DFT results

Calculations on the vacancy-Ga pair (V_As–Ga_As) in gallium arsenide (charge 0, spin 1/2, about C1 symmetry, nucleus: Ga with 4 Ga at 2.41 to 2.58 Å, part of the defect and with the most spin) with DD-PBE0 on HSE06 geometries yield a net spin on the atom (in its Voronoi cell) of 0.215 electrons. Calculations on Ge-site Ti impurity at the 90-degree Shockley partial dislocation in germanium (space group Fd-3m, #227) (Burgers vector 1/6⟨112⟩, line along ⟨110⟩, glide plane (111), core structure: glide set, with the single-period reconstruction, one defect per 16.1 Å of line) with HSE06 on r2SCAN geometries (remark: not checked against measurements; an electronic state is unsure) yield a most stable charge state (at the core, Fermi level at mid-gap) of 0.00 e, a most stable charge state (in the bulk, Fermi level at mid-gap) of -1 e, a transition level above the bulk valence band (0/-1, at the core) of 0.39 eV, a transition level above the bulk valence band (-1/-2, at the core) of 0.49 eV and a transition level above the bulk valence band (0/-1, in the bulk) of 0.38 eV.